Calculated properties

compound & theory & remark & log₁₀ of the second-order rate constant (cm³ molecule⁻¹ s⁻¹) in the infinite-pressure limit at 100 °C & log₁₀ of the second-order rate constant (cm³ molecule⁻¹ s⁻¹) in the infinite-pressure limit at 200 °C & log₁₀ of the second-order rate constant (cm³ molecule⁻¹ s⁻¹) in the infinite-pressure limit at 300 °C & log₁₀ of the second-order rate constant (cm³ molecule⁻¹ s⁻¹) in the infinite-pressure limit at 400 °C \\
\hline
MoOCl$_{3}$(g) + CH$_{3}$CH(CH$_{3}$)OH(g) → MoO(CH$_{3}$CH(CH$_{3}$)O)Cl$_{2}$(g) + HCl(g) & transition-state theory with Eckart tunneling on PW6B95-D3(BJ)//ωB97X-D3(BJ) & the same calculation in ωB97M-V missed its lab check on rates; overstated, as the saddle lies below the reactants & -13.8 & -14.3 & -14.6 & -14.7 \\